## Ga₅As₃S₃ (Pmm2, No. 25), As_Ga, Wyckoff site 1a, x = 0, y = 0, z = 0
r2SCAN with HSE06 band edges results
remark: further charges may be stable
emission width at 300 K (hole capture at charge 0): 0.24 eV